| formula | space group | case | method | remark | result |
|---|---|---|---|---|---|
| C54 TiSi2 (110) | Fddd, #70 | 4.1 Å film | rMS-RPBEl | doubtful: it includes the strain energy of another functional's geometry | surface energy γ 1.96 J m-2 |
| Nb2VS6 | Cm, #8 | - | r2SCAN+D3(BJ) | - | electronic density of states near the Fermi level (within about 0.4 eV) 0.293 states/eV per atom; near-EF spin polarization -58.04 %; polycrystalline shear modulus in the Voigt-Reuss-Hill approximation 30.32 GPa; E_VRH 75.32 GPa; maximum local spin moment 1.405 μB; ν_VRH 0.242 |
| SrRh2Zn2 | I4/mmm, #139 | - | r2SCAN+SOC | - | electronic density of states near the Fermi level (within about 0.4 eV) 0.540 states/eV per atom |
| Ca3AuIn3SiGe | P-6, #174 | - | v2-sregTM | - | electronic density of states near the Fermi level (within about 0.4 eV) 0.233 states/eV per atom |
| Co2Pd3Ni4 | C2/m, #12 | - | DFT (PBEsol) | - | cell length a 10.81 Å; b-axis length 3.612 Å; c-axis lattice parameter 5.777 Å; D_calc 10.38 g/cm3; ⟨dNN⟩ 2.467 Å; β (conventional cell) 107.6 degrees |
| cubic Pt3Al | - | - | hybrid DFT (HSE06) | - | calculated band-gap energy 0.00 eV |
| Cs4Rb4TeSe3 | I4mm, #107 | - | DFT (r2SCAN) | - | polycrystalline shear modulus in the Voigt-Reuss-Hill approximation 5.47 GPa; E_VRH 14.47 GPa; formation energy referenced to the P4/nmm phases of CsRbTe and CsRbSe 4.876 meV/atom; ν_VRH 0.322; polycrystalline longitudinal elastic wave velocity vl 2.442 km s⁻¹; polycrystalline transverse sound velocity 1.251 km s⁻¹ |
| NbW3Se7Te | P3m1, #156 | P_Se center (site 4 of 7), 1 in 21 | DFT (LDA) | - | electronic density of states near the Fermi level (within about 0.4 eV) 0.266 states/eV per atom |
| Sn4PtS2Se8 | P3m1, #156 | neutral V_Se center (site 7 of 8), 45-atom cell, from the pure elements | r2SCAN+rVV10 | - | formation energy 1.53 eV |
| Hf2CuSi4 (001) | Cmcm, #63 | 9.1 Å film | DFT (r2SCAN) | - | electronic density of states near the Fermi level (within about 0.2 eV) 0.414 states/eV per atom |
| Heusler FeCo2Ge | Fm-3m | Ti substituting for Ge, 1 in 8 | PBEsol+DMFT | - | largest long-lived d-shell local moment in the paramagnetic state 2.604 μB; largest instantaneous d-shell magnetic moment 2.779 μB |
| MgIrZn (110) | I4mm, #107 | 4.4 Å film | DFT (PBEsol) | - | work function 4.12 eV |